Computed values

atomic Cl coadsorbed with a pre-existing C adlayer (8.6 atoms nm⁻²) on Al-terminated Al3Ti(110), 1.4 nm² cell by rev-vdW-DF2 (remark: the surface itself rearranges; the layer rearranges into a lower form than its reference; may include a further rebuilding of the surface) → work function change on adsorption -0.07 eV, highest harmonic wavenumber of the adsorbate 250 cm-1
GaN in P63mc, no. 186, (10-10) cleavage through a layer of interstitial H, wurtzite structure, 6.04 H per nm² or 1 per primitive cell of the plane, neutral cell, cut between atomic planes 1.84 Å apart, with Ga and N outermost on both sides, with H on the relaxed surface after cleaving by r²SCAN → Bader charge of H 0.40 e, shortest H-N distance 1.022 Å, height of H above the outermost host atom 0.79 Å, magnetic moment of H 0.00 μB
initially bare ZrN(100), after adsorbing 2.4 F per nm², 0.84 nm² cell by r²SCAN+rVV10 → mean Bader charge before the modification (surface Zr bonded to 1 F of the added atoms) 1.99 e, mean Bader charge after the modification (surface Zr bonded to 1 F of the added atoms) 2.35 e, mean length of the intact back bonds to N before the modification (surface Zr bonded to 1 F of the added atoms) 2.268 Å, mean length of the intact back bonds to N after the modification (surface Zr bonded to 1 F of the added atoms) 2.320 Å
bare Ta(110), C atom (in C8H10O2Ru; bonded to 2 H, C and Ru; one of 2 alike) of the adsorbed product of the step Ru(dmbd)(CO)3 → Ru(dmbd)(CO)2* + CO* (dmbd = 2,3-dimethylbutadiene), coverage 0.81 per nm² by r²SCAN on r²SCAN+rVV10 geometries (remark: the product may have lower forms) → Bader charge of C (ground state) -0.17 e, range of the initial-state C 1s shifts over the like atoms (highest less lowest) 0.14 eV
AlI on the Al-terminated (100) surface of NiAl by RPBE//rev-vdW-DF2 (remark: the same calculation in rev-vdW-DF2 missed its lab check) → adsorption energy (negative if bound) -2.54 eV, formation energy (against Al(s), HI(g) and H2(g)) -2.14 eV
(0001) face of beta-Si3N4 carrying 6.0 NH2 sites and 6.0 NH sites per nm², band of the N-H stretch of NH bonded to two Si (one mode per cell) at the reacting site after the step N-H* + Hf(OMe)4 → N-Hf(OMe)3* + MeOH, 1.5 nm² cell by PBEsol (remark: such values missed their lab check in r2SCAN+rVV10; the product may have lower forms) → harmonic wavenumber 3390 cm-1
Cl_O in low-density a-InGaZnO4 (5.53 g/cm³), at an O site originally bonded to Ga at 1.85 Å, Zn at 1.93 Å, In at 2.14 Å, Fermi level at the conduction band minimum, against ½Cl2 and ½O2 by HISS (remark: a learned potential made the glass; not checked against measurements; one site in one model; includes a lasting rearrangement of the glass) → formation energy (charge +1) 1.36 eV
added Ru atom in a-TiSi2O6, charge +3, Fermi level at mid-gap, mean over cells' lowest sites by DD-PBE0 on r²SCAN geometries (remark: not checked against measurements; a learned potential made the glass) → solution energy (against a free Ru atom) -2.85 eV
gaseous Ir(MeCp)(chd), name: (1,3-cyclohexadiene)(methylcyclopentadienyl)iridium by binary-encounter-Bethe (BEB) theory on G0W0 levels//ωB97X-D3(BJ) (remark: not checked against measurements) → total electron-impact ionization cross section at 50 eV 38.4 Å², total electron-impact ionization cross section at 70 eV 39.8 Å², total electron-impact ionization cross section at 100 eV 38.2 Å², total electron-impact ionization cross section at 200 eV 29.9 Å², total electron-impact ionization cross section at 500 eV 17.4 Å², total electron-impact ionization cross section at 1000 eV 10.5 Å²
N_O + F near the interface of amorphous SiO2 on amorphous InGaZnO4, 1.3 Å into the amorphous InGaZnO4 from interface 1 by r²SCAN (remark: one site in one model; the glass itself may hold the carrier; includes a wider rearrangement of the stack; an unsure charge correction; its depth differs with its charge; the same calculation in HSE06 missed its lab check) → transition level above valence band of amorphous InGaZnO4 (+6/+4) 0.01 eV, transition level above valence band of amorphous InGaZnO4 (+4/+2) 1.05 eV, transition level above valence band of amorphous InGaZnO4 (+2/-1) 1.48 eV
gaseous MeN=CH2, name: N-methylmethanimine by G0W0@ωB97X-D3(BJ)//ωB97X-D3(BJ) → binding energy of occupied level 1 (counted from the highest, with levels of like energy grouped) 10.1 eV, binding energy of occupied level 2 (counted from the highest, with levels of like energy grouped) 11.5 eV, binding energy of occupied level 3 (counted from the highest, with levels of like energy grouped) 13.8 eV, binding energy of occupied level 4 (counted from the highest, with levels of like energy grouped) 15.3 eV, binding energy of occupied level 5 (counted from the highest, with levels of like energy grouped) 16.0 eV, binding energy of occupied level 6 (counted from the highest, with levels of like energy grouped) 16.6 eV
wurtzite ZnO in P63mc, no. 186, Na_Zn-S_O complex, in its lowest form at each charge by r²SCAN (remark: the pair may not be bound; its two charges lie on unlike sites or axes; one charge would lose its carrier to a band; not checked against measurements) → transition level above valence band (+1/-1) -0.04 eV, pressure coefficient of the transition level's height above the valence band (+1/-1) -10 meV/GPa, pressure coefficient of the transition level's depth below the conduction band (+1/-1) 20 meV/GPa
indium zinc oxide (amorphous, 2 In per 1 Zn), O atom (bonded to 2 In and 1 Zn at 2.07 to 2.10 Å), defect-free, quenched sample 4 by r²SCAN (remark: such values missed their lab check; a learned potential made the glass; the sign means little, as η is near 1) → quadrupole coupling C_Q of ¹⁷O -1.31 MHz, field-gradient asymmetry η 0.94
amorphous 3:2:1 indium-gallium-zinc oxide, Ga atom (with a share of the trapped electrons; neighbours O at 1.92, 1.95 and 2.04 Å; nearest metal In at 2.70 Å; 4.02 Å from the defect) at interstitial H (charge -1; as a hydroxyl; nearest metals Ga at 2.3 Å, In at 2.3 Å, In at 2.6 Å, In at 2.9 Å and Ga at 2.9 Å) by LAK ΔSCF on r²SCAN geometries (remark: not checked against measurements; a learned potential made the glass; it may ionize in a larger cell; metals trap two of the electrons, and in HSE06 such forms are almost never as stable as charge +1; without the cell's charged background, about 0.2 eV higher per unit of positive charge) → core-level Ga 2p binding-energy shift (relative to its element's mean in the defect-free film) -0.80 eV
AlN(0001) with a 3:4 ratio of adsorbed F to top-layer Al, surface Al atom (bonded to 3 N and F; 1.8 Å below the adsorbate-free surface's top heavy atom; one of 2 alike) beside intact adsorbed MeOH, coverage 1.00 per nm² by HSE06 ΔSCF on r²SCAN+rVV10 geometries (remark: its lab check passed, but had no case like this; the slab has an unscreened polarization field; the slab's own field lowers the top's lines by roughly 0.55 eV against the substrate's; its calibration, in a metal, may not carry over; a bond of the surface opens) → core-level Al 2p3/2 binding energy (from the vacuum level of the adsorbate-free surface, calibrated to one measured line) 81.10 eV
otherwise bare TaC(100) slab with adsorbed GaMe3, coverage 0.78 per nm², intact by r²SCAN+rVV10 → deformation energy of the surface 0.22 eV, deformation energy of the adsorbate 0.93 eV, interaction energy of the deformed adsorbate and surface -2.81 eV, nonlocal dispersion term of the adsorption energy -0.56 eV
atomic H adsorbed on Si-terminated PtSi(011) (axes b < a < c) precovered with 3.8 CH3 per nm², 1.58 nm² cell by rev-vdW-DF2 → net Bader charge on the adsorbate -0.63 e, work function change on adsorption -0.02 eV, highest harmonic wavenumber of the adsorbate 2040 cm-1
gaseous SiCl(NMe2)3, name: chlorotris(dimethylamino)silane by binary-encounter-Bethe (BEB) theory on Hartree-Fock orbitals with an ωB97M-V threshold (remark: this method missed its lab check) → peak total electron-impact ionization cross section 28.9 Å²
unsaturated bond on a Ga atom bonded to three N atoms, close to the interface of SiO2 on the polar faces of Al0.25Ga0.75N, 0.6 Å into the Al0.25Ga0.75N from interface 1, the metal face, (0001), of Al0.25Ga0.75N against SiO2, total charge 0, reaction: among the atoms of Ga• + NH3, a step that breaks N-H and forms Ga-H by HSE06 (remark: one path at one site in one model; not checked against measurements) → energy of the initial state relative to the neutral dangling bond alone and NH3 in the gas -1.01 eV, energy of the final state relative to the neutral dangling bond alone and NH3 in the gas 0.43 eV
OH-covered monoclinic HfO2(-111) (2.3 terminal OH nm⁻², 2.3 bridging OH nm⁻²), band of the O-H stretch of hydrogen-bonded OH bonded to two Hf (the 2nd highest in wavenumber of 3 such; one mode per cell) at the reacting site after the step O-H* + TiCl4 → O-TiCl3* + HCl, 1.3 nm² cell by PBEsol (remark: the product may have lower forms) → mean length of the stretching bonds 1.023 Å
monoclinic Hf0.25Zr0.75O2, space group P21/c, doped with yttrium (6.25% of cation sites) and containing 1.56% compensating oxygen vacancies, stress-free, one quasi-random Zr23Hf7Y2O63 cell by r²SCAN+rVV10 → mean Bader charge of Y 2.24 e, mean Bader charge of Zr 2.68 e, mean Bader charge of Hf 2.72 e, mean Bader charge of O -1.35 e
amorphous In-Ga-Zn oxide (In:Ga:Zn = 3:1:2), O atom (bonded to 1 In, 1 Ga and 1 Zn; 3.28 Å from the defect) at interstitial H (charge -1; as H on metal; nearest metals Zn at 1.6 Å, Zn at 1.8 Å, Zn at 3.0 Å, Zn at 3.6 Å and Ga at 3.7 Å) by r²SCAN (remark: not checked against measurements; a learned potential made the glass; usually not the lowest form at this charge; includes a lasting rearrangement of the glass; without the cell's charged background, about 0.2 eV higher per unit of positive charge; with the core hole its sign may differ) → initial-state O 1s binding-energy shift (relative to its element's mean in the defect-free film) 0.11 eV, initial-state O 1s binding-energy shift (relative to the same atom without the defect) -0.03 eV
gallium zinc oxide (amorphous, 1 Ga per 5 Zn), Zn atom (bonded to 3 O and 1 H; to 4 O without the defect; 1.75 Å from the defect) at an O vacancy holding one H (charge +1; as H on metal; the missing O was bonded to 5 Zn; nearest metals Zn at 2.1 Å, Zn at 2.1 Å, Zn at 2.4 Å, Zn at 2.4 Å and Zn at 2.8 Å) by LAK on r²SCAN geometries (remark: such values missed their lab check; a learned potential made the glass) → quadrupole coupling C_Q of ⁶⁷Zn 17.0 MHz
amorphous GeSe2, reaction Ge-Se + HCl → Ge-Cl + H-Se of one molecule with one Ge-Se bond, mean over 3 typical bonds by PBE0-D3(BJ) on r²SCAN+rVV10 geometries (remark: the same calculation in r2SCAN+rVV10 missed its lab check on reaction energies; a learned potential made the glass) → reaction energy (from the free gas and the empty glass, negative if favourable) 0.29 eV